First-principles data

[HSE06 (partly with r²SCAN force constants) + T-matrix and Boltzmann transport] c-BAs, molybdenum interstitial defect (Mo_i), charge q = 0, n_def = 1×10²⁰ cm⁻³ (remark: the same calculation in r2SCAN missed its lab check; from a small supercell, whose images affect the defect strongly): lattice thermal conductivity κL at 200 K = 123 W/(m K), lattice thermal conductivity κL at 400 K = 75.8 W/(m K), lattice thermal conductivity κL at 600 K = 60.5 W/(m K)
[PBEsol (partly with r²SCAN force constants) + T-matrix and Boltzmann transport] ZnInGaO4 (space group R3m, #160), cerium atom occupying an indium lattice site (CeIn), ordered cell, q = +1, no phonon-electron scattering, n_def = 1e20 cm⁻³, isotropic average (remark: the same calculation in r2SCAN missed its lab check on dopants that give free carriers; the defect's scattering is probably a little low; the real, disordered material conducts heat much less well): lattice thermal conductivity κL at 200 K = 35.4 W/(m K), lattice thermal conductivity κL at 400 K = 15.0 W/(m K), lattice thermal conductivity κL at 600 K = 9.60 W/(m K)
[r²SCAN + T-matrix and Boltzmann transport] beta-Ga2O3, arsenic interstitial defect (As_i), q = +5, defect density 1×10²⁰ cm⁻³, without phonon-carrier scattering, orientational average (remark: this method missed its lab check on dopants that give free carriers; the defect's scattering is probably a little low): lattice thermal conductivity κL at 200 K = 16.5 W/(m K), lattice thermal conductivity κL at 400 K = 9.18 W/(m K), lattice thermal conductivity κL at 600 K = 6.60 W/(m K)
[HSE06 (partly with r²SCAN force constants) + T-matrix and Boltzmann transport] zinc-blende GaAs (space group F-43m), Ta on Ga's site, charge +1, 1 unpaired electron, no free-carrier scattering, 1e20 defects/cm³ (remark: the same calculation in r2SCAN missed its lab check on dopants that give free carriers; the defect's scattering is probably a little low; leaves out scattering by the defect's spin or reorientation; from a small supercell, whose images affect the defect strongly; rough, as its distortion may be an artifact of one k-point; the force constants are rough): lattice thermal conductivity κL at 200 K = 30.1 W/(m K), lattice thermal conductivity κL at 400 K = 18.0 W/(m K), lattice thermal conductivity κL at 600 K = 13.0 W/(m K)
[r²SCAN + T-matrix and Boltzmann transport] zinc-blende GeSi (space group F-43m, #216), tungsten atom occupying a germanium lattice site (WGe), ordered approximant, net defect charge -2 e, 1×10²⁶ defects/m³, e-ph scattering omitted (remark: this method missed its lab check on dopants that give free carriers; the real, disordered material conducts heat much less well): lattice thermal conductivity κL at 200 K = 57.6 W/(m K), lattice thermal conductivity κL at 400 K = 34.9 W/(m K), lattice thermal conductivity κL at 600 K = 26.7 W/(m K)
[PBEsol (partly with r²SCAN force constants) + T-matrix and Boltzmann transport] InP, boron atom occupying a phosphorus lattice site (BP), neutral defect with 2 unpaired electrons, concentration 1 × 10²⁰ cm⁻³ (remark: the same calculation in r2SCAN missed its lab check; leaves out scattering by the defect's spin or reorientation; rough, as its electronic state depends on the k-points; sensitive to a small gap between the defect's levels): lattice thermal conductivity κL at 200 K = 29.5 W/(m K), lattice thermal conductivity κL at 400 K = 16.5 W/(m K), lattice thermal conductivity κL at 600 K = 11.4 W/(m K)
[r²SCAN + T-matrix and Boltzmann transport] AlN, chromium atom occupying an aluminum lattice site (CrAl), defect conc. 1E20/cm3, q = -1, 4 unpaired e⁻, directional avg., excl. free-carrier scattering (remark: this method missed its lab check on dopants that give free carriers; the defect's scattering is probably a little low; leaves out scattering by the defect's spin or reorientation): lattice thermal conductivity κL at 200 K = 188 W/(m K), lattice thermal conductivity κL at 400 K = 108 W/(m K), lattice thermal conductivity κL at 600 K = 78.3 W/(m K)
[HSE06 (partly with r²SCAN force constants) + T-matrix and Boltzmann transport] m-ZrO2, silicon atom occupying a zirconium lattice site (SiZr), charge q = 0, with off-site relaxation of Si, n_def = 1×10²⁰ cm⁻³, avg. over directions (remark: the same calculation in r2SCAN missed its lab check; the host's anharmonic force constants fit less well than usual): lattice thermal conductivity κL at 200 K = 12.0 W/(m K), lattice thermal conductivity κL at 400 K = 6.71 W/(m K), lattice thermal conductivity κL at 600 K = 4.89 W/(m K)